Computed values

Formula; Symmetry; Functional; Remark; Energy relative to the composition-weighted average of TiVGe and TiZrGe in their P4/nmm forms [meV/atom]
Ti4Zr3VGe4 (titanium zirconium vanadium germanide); I-42m; HSE12s+SOC; doubtful; 32.91